Task: estimate the GGA-PBEsol result for AcAgOTe (space group P4/nmm).
Answer: calculated VBM–CBM gap 1.29 eV

Task: estimate the HISS+SOC result for Cl2HfSe2 (space group P-1).
Answer: calculated VBM–CBM gap 2.66 eV

Task: estimate the r2SCAN meta-GGA result for SrCO3 (strontium carbonate) (space group R3m).
Answer: calculated VBM–CBM gap 5.07 eV

Q: What does HSE06 hybrid DFT give for Ba3Lu2O6 (space group I4/mmm) (on the lattice of Ba3In2O6)?
A: The calculated VBM–CBM gap is 3.86 eV.

Task: estimate the mTASK result for AgCdCuS2SiTe2 (space group C2).
Answer: calculated VBM–CBM gap 1.32 eV

Q: What does r2SCAN meta-GGA give for Ga2PTi3Zr3 (space group P-62m)?
A: The calculated VBM–CBM gap is 0.00 eV.

Task: estimate the HSE06 hybrid DFT result for Ti3IrRh2 (space group P4/mmm).
Answer: calculated VBM–CBM gap 0.00 eV

Q: What does HSE06 hybrid DFT give for LaInS2 (space group R-3m)?
A: The calculated VBM–CBM gap is 0.62 eV.

Task: estimate the r2SCAN meta-GGA result for Pb2S3Te2Zn3 (space group R3m).
Answer: calculated VBM–CBM gap 0.00 eV

Task: estimate the vdW-DF-cx result for FeHf2Mn3 (space group R-3m) (+2% [0001] uniaxial strain).
Answer: calculated VBM–CBM gap 0.00 eV

Q: What does rVV10 give for Be2Pb4S3Se3 (space group C2/m)?
A: The calculated VBM–CBM gap is 0.42 eV.

Task: estimate the BLYP result for AgSSeTl (space group I2_12_12_1).
Answer: calculated VBM–CBM gap 0.00 eV

Q: What does HSE06 hybrid DFT give for Ge5SSe2Te2 (space group R-3m)?
A: The calculated VBM–CBM gap is 0.30 eV.

Experiment gives NbIr (phase not stated) a band gap of 0 eV (a metal, no gap).
Task: estimate the GGA-PBEsol result for NbIr (space group P21/m).
Answer: calculated VBM–CBM gap 0.00 eV

Q: What does SCAN0 give for AlO6Sr2V (space group Fm-3m)?
A: The calculated VBM–CBM gap is 3.66 eV.

Task: estimate the HSE06 hybrid DFT result for Cu3Ir2Pt (space group P-6m2) (cell parameters taken from PtNi2Cu3).
Answer: calculated VBM–CBM gap 0.00 eV